LDA gives PdCu2 in P-3m1 (remark: without LO-TO splitting) a highest phonon wavenumber at q = 0 (without LO–TO splitting) of 269 cm^-1.